{"compound": "TaW2B4", "space_group": "Immm", "method": "PBEsol", "remark": "doubtful: it relaxed to a cell whose proportions differ from the given one's by over 8%", "density of states within about 0.4 eV of the Fermi energy [states/eV per atom]": 0.313}
{"compound": "TiHf5C5N", "space_group": "P2/m", "method": "BLYP", "density of states within about 0.4 eV of the Fermi energy [states/eV per atom]": 0.169}
{"compound": "Ta3Nb4Rh", "system": "film, in (110) orientation,, about 9 Å thick, with molybdenum in place of the outermost niobium", "method": "HSE06", "computed E_g [eV]": 0.00}
{"compound": "BaSrPt(11-20) slab", "space_group": "P3m1", "system": "6.6 Å slab", "method": "r2SCAN", "average nearest-neighbor distance [Å]": 2.944, "height difference between the highest and lowest nuclei in the film [Å]": 4.506, "separation of the closest pair of atoms [Å]": 2.901}
{"compound": "In3Se4(110) slab", "space_group": "C2/m", "system": "7.6 Å slab", "method": "r2SCAN+SOC", "work function Φ [eV]": 4.40}
{"compound": "In2Ga2Te3S3", "space_group": "Cm", "method": "rev-vdW-DF2", "remark": "doubtful", "optical constant k at λ = 193 nm": 2.191}
{"compound": "Ag3PSe4", "space_group": "Pmn21", "system": "Fe on the Ag site (site 2 of 2), 1/12 substitution", "method": "HLE17", "remark": "doubtful", "computed width of the largest electronic gap close to E_F [eV]": 0.442}
{"compound": "Sr4SbAs", "space_group": "P4/mmm", "system": "Y on the Sr site, 1/16 substitution", "method": "PET-OMAD-S (machine-learned potential)", "substitution energy E_sub [eV]": 0.56}
{"compound": "Ba4Mg3ZnGe4", "space_group": "Imm2", "method": "HSEsol", "remark": "doubtful: it includes the strain energy of another functional's geometry", "energy relative to the composition-weighted average of BaZnGe and BaMgGe in their P63/mmc forms [meV per atom]": 10.38}
{"compound": "Ni2Ge", "space_group": "P63/mmc", "system": "Pb on the Ge site, 1/12 substitution", "method": "HSE06", "density of states within about 0.4 eV of the Fermi energy [states/eV per atom]": 0.393}
{"compound": "Sc4BiSb2", "space_group": "I-42d", "system": "neutral Bi vacancy, 28-atom cell", "method": "optB88-vdW", "density of states within about 0.4 eV of the Fermi energy [states/eV per atom]": 1.119}
{"compound": "WAlO4", "space_group": "C2/m", "system": "Ir substituting for W, 1 in 6", "method": "HSE06", "substitution energy E_sub [eV]": 4.33}